Calculated properties

1. ScMn2Ga5(1 1 4) surface (I4/mmm): DFT-r2SCAN r2SCAN molecular adsorption energy of H2O -0.86 eV
2. Ti3Ta2MoB4(0 1 2) surface (P2/m): DFT-r2SCAN r2SCAN molecular adsorption energy of H2O -1.17 eV